PBE0 gives CsTmZnTe3 (space group Cmcm) (remark: 4f levels left out) a calculated least direct gap of 2.80 eV.

HSE06 with spin-orbit coupling predicts that zincblende aluminum arsenide (r2SCAN-optimized structure) has a calculated least direct gap of 2.77 eV. In experiments on it, the smallest direct gap is 3.14 eV (zincblende, 300 K, transmission).

HSEsol gives pyrochlore yttrium dititanate (space group Fd-3m) a calculated least direct gap of 4.57 eV.

PBE predicts that tetraindium triselenide (In4Se3) (space group Pnnm) has a calculated least direct gap of 0.17 eV. In the lab, In4Se3 (Pnnm) shows a band gap of 0.64 eV (orthorhombic, direct).

r2SCAN0 predicts that cubic silicon hexaboride has a calculated least direct gap of 1.80 eV. In experiments on SiB6 (Pnnm), the band gap is 0.5 eV (approximate).

LC-ωPBE predicts that wolframite indium tantalate (r2SCAN-optimized structure) has a calculated least direct gap of 11.09 eV.

r2SCAN+rVV10 predicts that Tl4Ta2S11 (space group P-1) has a calculated least direct gap of 1.64 eV.

BEEF-vdW predicts that perovskite potassium copper trifluoride (space group I4/mcm) has a calculated least direct gap of 0.70 eV.